DFT results

compound; symmetry; theory; mean distance from Hf to its 6 nearest neighbours [Å]
Hf1 O8 Sn3; Immm; DFT-PBEsol; 2.072